| Crystal | Space group | System | Theory | Remark | Apparent carrier density 1/(e·abs(⟨RH⟩)) at 295 K [×10²² cm⁻³] | Hall-effect mobility at 295 K per nm of carrier mean free path [cm2/V·s] |
|---|---|---|---|---|---|---|
| LiCu2Si | Fm-3m, cubic | DFT-r2SCAN optimised crystal structure | HSE06 + Boltzmann transport with a constant mean free path | the same calculation in r2SCAN missed its lab check | 3.83 | 1.79 |